DFT results

compound & symmetry & system & method & remark & result \\
\hline
MgCd2HgS4 & Pm & -1.2% uniaxial strain along [001] & DFT-PBEsol & - & lowest optical phonon at the zone centre (negative if imaginary) 29.92 cm⁻¹ \\
TaIrCo$_4$ & F$\bar{4}$3m & - & DFT-r2SCAN & - & volume 12.3 Å³ per atom \\
MgAuO2 & C2/m & - & DFT-PBEsol & - & lowest optical phonon at the zone centre (negative if imaginary) -104.1 cm⁻¹ \\
Nb3SeO8 & C2/m & - & r2SCAN+D3(BJ) & - & volume 13.0 Å³ per atom \\
TiZn$_6$Rh & Fm$\bar{3}$m & - & DFT-PBEsol & - & volume 13.8 Å³ per atom \\
La4GaPS2 & P2/m, No. 10 & - & DFT-HSE06 & - & energy of formation -1.76 eV per atom \\
RuRh$_2$Pt & P4/mmm & - & DFT (LDA) & - & density of states within about 0.2 eV of the Fermi level 1.022 states/eV per atom; mean Fermi velocity 4.935 10⁵ m/s \\
ZrHfPt & P4/nmm & - & DFT-HSE06 & without LO-TO splitting & top optical phonon 233 cm⁻¹ \\